Formula & Space group & System & Theory & Remark & σ$_{n}$ (direct multiphonon, 300 K, q = 0) [cm²] & σ$_{n}$ (direct multiphonon, 150 K, q = 0) [cm²] & σ$_{n}$ (direct multiphonon, 450 K, q = 0) [cm²] & C$_{n}$ (300 K, direct multiphonon capture, defect charge q = 0 before capture) [cm³/s] & Activation energy of the electron capture cross-section near 300 K, charge state 0 [eV] \\
\hline
monoclinic HfO2 & P21/c & In on Hf's site next to a vacancy of O, on the O site with 3 Hf neighbours at a mean 2.08 Å, net spin 1 μB at charge 0 and 0 μB at charge -1 & HSE06 + one-dimensional multiphonon theory & one charge is never the lowest (negative U); one vibration describes it poorly; depends on where the coupling is taken; such values missed their lab check badly, and real capture can be far faster & 4.4e-17 & 1.8e-17 & 1e-16 & 4.2e-10 & 0.05 \\